Calculated properties

tetragonal CuSiP₂ (space group I4̄2d, tetragonal), -2.4% uniaxial strain along [100]
functional: PBEsol
density of states within about 0.2 eV of the Fermi energy: 0.508 states/eV per atom
strain-induced change in total energy: -0.360 meV/atom
applied uniaxial stress (σ > 0 for tension): 0.069 GPa

hexagonal ZrPdSi (space group P6̄2m, hexagonal)
functional: PBEsol+DMFT
maximum long-time d-shell magnetic moment in the paramagnetic phase: 0.008 μB
largest instantaneous d-shell moment m_inst: 0.792 μB
quasi-particle mass in units of the bare band mass: 1.009

tetragonal YScMg₆ (space group P4/mmm, tetragonal)
functional: PET-MAD-S 1.6 (machine-learned potential)
formation enthalpy: -0.05 eV atom⁻¹

tetragonal Ba₅In (space group P4/mmm, tetragonal)
functional: HSE06
density of states within about 0.2 eV of the Fermi energy: 0.990 states/eV per atom

TlPrS2 (space group R-3m), on the lattice of KPrS2
functional: TM
remark: doubtful: the cells may be in different spin or electronic states, so their differences needn't come from the stated change
density of states within about 0.2 eV of the Fermi energy: 2.128 states/eV per atom
mean Fermi velocity ⟨vF⟩: 0.446 10⁵ m/s

Pb3Au2Zn2P4 (space group P-3m1), +3.6% shear strain between [11-20] and [0001]
functional: rSCAN
density of states within about 0.4 eV of the Fermi energy: 0.181 states/eV per atom

tetragonal LaMnAl₆ (space group P4/mmm, tetragonal)
functional: r2SCAN
elastic stiffness c13: 58.99 GPa
elastic stiffness c33: 121.3 GPa
elastic stiffness c44: 41.96 GPa
largest atomic spin magnetic moment: 3.055 μB
orbital moment m_orb of the most strongly magnetic element: 0.006 μB
νH: 0.269

rhombohedral Pb₃CdS₂Se₂ (space group R3m, rhombohedral), -1.5% biaxial strain in the (11-20) plane
functional: PBEsol
calculated band gap: 0.35 eV

monoclinic Pt₅Cu₇ (space group Cm, monoclinic), +3% biaxial strain in the (001) plane
functional: vdW-DF-C09
density of states within about 0.4 eV of the Fermi energy: 0.651 states/eV per atom

orthorhombic Fe₃Co₂Pt₆Ni (space group Amm2, orthorhombic)
functional: r2SCAN
calculated band gap: 0.00 eV

tetragonal Hf₄CB (space group I4₁md, tetragonal), on the lattice of Hf4CN
functional: r2SCAN
average nearest-neighbor distance: 2.236 Å
mean B-site bond distance (CN = 6): 2.278 Å

tetragonal WFeRu₆ (space group P4/mmm, tetragonal)
functional: PBEsol
remark: not the ground state
density of states within about 0.4 eV of the Fermi energy: 1.124 states/eV per atom
largest atomic spin magnetic moment: 1.760 μB